{"compound": "Na₃LaO₃", "space_group": "R-3", "method": "HSE06", "calculated E_g [eV]": 4.33}